Calculated properties

TaPd2Se4 in No. 62 by r2SCAN+rVV10 => density 8.04 g/cm³, energy relative to competing phases 30 meV per atom, E_coh per atom 4.64 eV atom⁻¹, density of states at the Fermi level 0.11 per eV per atom
LaTi4Pd2 in No. 164 by DFT (r2SCAN) => largest atomic magnetic moment 0.53 Bohr magnetons, magnetic polarization J 0.00 T, absolute spin polarisation at the Fermi level 0.00 %, energy advantage of parallel spin alignment over the best alternative arrangement -14 meV per magnetic atom
NiAl2O4 in No. 91 by DFT (r2SCAN) => largest atomic magnetic moment 1.63 Bohr magnetons, magnetic polarization J 0.00 T, energy advantage of parallel spin alignment over the best alternative arrangement -5 meV per magnetic atom
Fe2Rh3Si in P-3m1 by DFT (r2SCAN) => shear modulus 58 GPa, tensile modulus 160 GPa
Sr4CuO5 in No. 63 by DFT (r2SCAN) => ΔEf -2.55 eV atom⁻¹
LiCoMnO4 in No. 91 by r2SCAN+U (remark: the magnetic order is undecided) => net spin moment 0.43 μ_B/atom
HgZnAs4 in No. 76 by r2SCAN+rVV10 => shear modulus 28 GPa, tensile modulus 73 GPa
Y2W2O7 in No. 12 by r2SCAN+U (remark: the magnetic order is undecided) => net spin moment 0.00 μ_B/atom
CsLiF2 in No. 140 by DFT (r2SCAN) => ΔEf -2.84 eV atom⁻¹
FeGaB in No. 187 by DFT (r2SCAN) => V/N 11.3 Å^3/atom
KGaO2 in No. 122 by DFT (r2SCAN) => calculated band-gap energy 3.76 eV
Zn3SnSe5 in No. 51 by r2SCAN+rVV10 => calculated smallest direct gap 0.23 eV